DFT results

At the HSE06 hybrid DFT level, Nb on W's site beside P on Se's site in free-standing monolayer 2H-WSe2 (remark: such sites, shapes and spins missed their lab check) shows a Nb Bader charge, charge state -1 of 1.48 e, a shortest P–W bond length, charge state -1 of 2.38 Å, a P Bader charge, charge state -1 of -0.65 e, a net spin magnetic moment (q = -2) of 0.0 μB, a shortest Nb–P bond length, charge state -2 of 2.48 Å and a Nb Bader charge, charge state -2 of 1.46 e.